Q: What does ωB97M-V//ωB97X-D3(BJ) give for the electron-induced loss of a singly charged iodine cation from gas-phase TiOI leaving neutral TiO and 2 free electrons (remark: not checked against measurements; includes a large, rough spin-orbit shift)?
A: The thermochemical threshold energy at 0 K is 13.62 eV.

Q: What does B2GP-PLYP-D3(BJ)//ωB97X-D3(BJ) give for the H⁻ + LaH(NH<sub>2</sub>)⁺ ion-pair channel of gas-phase LaH<sub>2</sub>(NH<sub>2</sub>) under electron impact (remark: not checked against measurements)?
A: The thermochemical threshold energy at 0 K is 7.50 eV.

Task: estimate the CCSD(T)//ωB97X-D3(BJ) result for the gas-phase dissociative ionization e⁻ + SnCl3 → SnCl2 + Cl⁺ + 2 e⁻ (remark: not checked against measurements).
Answer: thermochemical threshold energy at 0 K 14.67 eV

Q: What does CCSD(T)//ωB97X-D3(BJ) give for the gas-phase ion-pair formation e⁻ + NbH → Nb⁺ + H⁻ + e⁻ (remark: not checked against measurements; an atom's spin-orbit lowering may be too small)?
A: The thermochemical threshold energy at 0 K is 8.73 eV.

Task: estimate the ωB97M-V//ωB97X-D3(BJ) result for the gas-phase dissociative ionization e⁻ + Si(CH2SiMe3)(OMe)3 → Si(CH2SiMe3)(OMe)2⁺ + OCH3 + 2 e⁻ (remark: not checked against measurements).
Answer: thermochemical threshold energy at 0 K 10.69 eV

Q: What does PBE0-D3(BJ)//ωB97X-D3(BJ) give for the gas-phase dissociative electron attachment e⁻ + ZnCl(OCH2CF3) → Zn(OCH2CF3)⁻ + Cl (remark: not checked against measurements)?
A: The thermochemical threshold energy at 0 K is 2.36 eV.

Task: estimate the PBE0-D3(BJ)//ωB97X-D3(BJ) result for the gas-phase ion-pair formation e⁻ + HfCp2F2 → HfCpF2⁺ + Cp⁻ + e⁻ (remark: not checked against measurements).
Answer: thermochemical threshold energy at 0 K 8.88 eV

Q: What does PBE0-D3(BJ)//ωB97X-D3(BJ) give for the gas-phase dissociative ionization e⁻ + GeF4(NCMe) → GeF4 + MeCN⁺ + 2 e⁻ (NCMe: acetonitrile) (remark: not checked against measurements)?
A: The thermochemical threshold energy at 0 K is 12.10 eV.

Q: What does PBE0-D3(BJ)//ωB97X-D3(BJ) give for the H⁻ + Co(CO)<sub>4</sub>⁺ ion-pair channel of gas-phase CoH(CO)<sub>4</sub> under electron impact (remark: not checked against measurements; the double hybrid and the other functionals disagree; a ground state's spin is unsure)?
A: The thermochemical threshold energy at 0 K is 9.27 eV.

Task: estimate the ωB97M-V//ωB97X-D3(BJ) result for the gas-phase ion-pair formation e⁻ + MoCl(NCMe) → Mo(NCMe)⁺ (rearranged) + Cl⁻ + e⁻ (NCMe: acetonitrile) (remark: not checked against measurements; a ground state's spin is unsure).
Answer: thermochemical threshold energy at 0 K 6.41 eV

Task: estimate the r2SCAN-D4//ωB97X-D3(BJ) result for dissociative electron capture by gaseous ReO(NH<sub>2</sub>) to form the ReO⁻ anion and neutral NH<sub>2</sub> (remark: not checked against measurements).
Answer: thermochemical threshold energy at 0 K 2.78 eV

Task: estimate the B2GP-PLYP-D3(BJ)//ωB97X-D3(BJ) result for the gas-phase electron-impact dissociative ionization e + MoH(CO)<sub>5</sub> → MoH(CO)<sub>4</sub>⁺ + CO + 2e (remark: not checked against measurements).
Answer: thermochemical threshold energy at 0 K 8.86 eV

Q: What does ωB97M-V//ωB97X-D3(BJ) give for the reaction Ni(CO)(PF<sub>3</sub>)(g) + e⁻ → Ni(PF<sub>3</sub>)(g) + CO⁺(g) + 2e⁻ (remark: not checked against measurements)?
A: The thermochemical threshold energy at 0 K is 15.89 eV.

Task: estimate the PBE0-D3(BJ)//ωB97X-D3(BJ) result for the gas-phase dissociative electron attachment e⁻ + InH2(NHtBu) → InH2⁻ + NHtBu (remark: not checked against measurements).
Answer: thermochemical threshold energy at 0 K 1.57 eV

Q: What does ωB97M-V//ωB97X-D3(BJ) give for the gas-phase dissociative electron attachment e⁻ + MnI(CO)2 → Mn(CO)2 + I⁻ (remark: not checked against measurements)?
A: The thermochemical threshold energy at 0 K is 0.31 eV.

Q: What does r2SCAN-D4//ωB97X-D3(BJ) give for dissociative electron capture by gaseous NiPr to form the CH<sub>3</sub>CHN⁻ anion and neutral CH<sub>3</sub> (parent molecule: isopropylnitrene) (remark: not checked against measurements)?
A: The thermochemical threshold energy at 0 K is 0.23 eV.

Q: What does r2SCAN-D4//ωB97X-D3(BJ) give for the gas-phase dissociative ionization e⁻ + Cr(acac)3 → Cr(acac)2 + acac⁺ (rearranged) + 2 e⁻ (acac: acetylacetonato) (remark: not checked against measurements)?
A: The thermochemical threshold energy at 0 K is 12.03 eV.

Q: What does r2SCAN-D4//ωB97X-D3(BJ) give for the gas-phase ion-pair formation e⁻ + iPr-fmd → CH3CHNCHNCH(CH3)2⁺ + CH3⁻ + e⁻ (parent molecule: the neutral radical of the N,N'-diisopropylformamidinato ligand) (remark: not checked against measurements)?
A: The thermochemical threshold energy at 0 K is 9.32 eV.

Task: estimate the CCSD(T)//ωB97X-D3(BJ) result for the gas-phase ion-pair formation e⁻ + TeMeCl → TeMe⁺ + Cl⁻ + e⁻ (remark: not checked against measurements).
Answer: thermochemical threshold energy at 0 K 7.39 eV

Q: What does CCSD(T)//ωB97X-D3(BJ) give for the gas-phase ion-pair formation e⁻ + B(tBu)Cl2 → B(tBu)Cl⁺ + Cl⁻ + e⁻ (remark: not checked against measurements)?
A: The thermochemical threshold energy at 0 K is 8.10 eV.

Task: estimate the ωB97M-V//ωB97X-D3(BJ) result for the gas-phase reaction e + SBr → Br⁺ + S + 2e (remark: not checked against measurements).
Answer: thermochemical threshold energy at 0 K 14.21 eV

Q: What does ωB97M-V//ωB97X-D3(BJ) give for the gas-phase dissociative electron attachment e⁻ + SnMeI3 → SnMeI2⁻ + I (remark: not checked against measurements)?
A: The thermochemical threshold energy at 0 K is -0.77 eV.

Q: What does r2SCAN-D4//ωB97X-D3(BJ) give for the gas-phase ion-pair formation e⁻ + Mo(CO)3(CNMe) → Mo(CO)3⁺ + CNMe⁻ (as loosely held pieces) + e⁻ (CNMe: methyl isocyanide) (remark: not checked against measurements)?
A: The thermochemical threshold energy at 0 K is 10.20 eV.

Task: estimate the B2GP-PLYP-D3(BJ)//ωB97X-D3(BJ) result for the gas-phase ion-pair formation e⁻ + CuCp2 → CuCp⁺ + Cp⁻ + e⁻ (remark: not checked against measurements).
Answer: thermochemical threshold energy at 0 K 7.21 eV

Q: What does CCSD(T)//ωB97X-D3(BJ) give for the gas-phase dissociative ionization e⁻ + InMe(OH) → InMe + OH⁺ + 2 e⁻ (remark: not checked against measurements)?
A: The thermochemical threshold energy at 0 K is 15.35 eV.

Task: estimate the B2GP-PLYP-D3(BJ)//ωB97X-D3(BJ) result for the VO<sub>2</sub>⁺ + Cl + 2e⁻ channel in electron ionization of gaseous VO<sub>2</sub>Cl (remark: not checked against measurements).
Answer: thermochemical threshold energy at 0 K 12.60 eV

Task: estimate the r2SCAN-D4//ωB97X-D3(BJ) result for the gas-phase dissociative electron attachment e⁻ + Si(iPr)F2 → SiF2⁻ + iPr (remark: not checked against measurements).
Answer: thermochemical threshold energy at 0 K 1.07 eV

Task: estimate the CCSD(T)//ωB97X-D3(BJ) result for the gas-phase dissociative ionization e⁻ + LuO → Lu⁺ + O + 2 e⁻ (remark: not checked against measurements).
Answer: thermochemical threshold energy at 0 K 11.91 eV

Task: estimate the PBE0-D3(BJ)//ωB97X-D3(BJ) result for the gas-phase reaction e + HF → F⁺ + H + 2e (remark: not checked against measurements).
Answer: thermochemical threshold energy at 0 K 23.06 eV

Task: estimate the r2SCAN-D4//ωB97X-D3(BJ) result for the reaction MnOBr<sub>2</sub>(g) + e⁻ → MnBr<sub>2</sub>(g) + O⁻(g) (remark: not checked against measurements).
Answer: thermochemical threshold energy at 0 K 1.82 eV

Q: What does B2GP-PLYP-D3(BJ)//ωB97X-D3(BJ) give for the gas-phase ion-pair formation e⁻ + Cu(NEtMe) → Cu⁻ + NEtMe⁺ (rearranged) + e⁻ (remark: not checked against measurements)?
A: The thermochemical threshold energy at 0 K is 6.07 eV.

Task: estimate the B2GP-PLYP-D3(BJ)//ωB97X-D3(BJ) result for GaH<sub>2</sub>(CO)⁻ formation by electron attachment to gas-phase GaH<sub>3</sub>(CO) with loss of a neutral hydrogen atom (remark: not checked against measurements).
Answer: thermochemical threshold energy at 0 K 2.03 eV